Simulation summary

At the HSE level, a Ga atom (bonded to 4 O at 1.80 to 1.91 Å; 4.6 Å from the defect's centre; 4.5 Å into the amorphous InGaZnO4 from the interface) at an O vacancy with added H (charge +3; 1.6 Å into the amorphous InGaZnO4 from the interface) in a stack of all-amorphous Al$_{2}$O$_{3}$-on-InGaZnO$_{4}$ stack (remark: one small model of the interface; includes a wider rearrangement of the stack; an unsure alignment; atoms move off their sites; the passivant doesn't stay bonded at the defect) shows a gallium partial atomic charge (IAO scheme, ground state) of 0.98 e.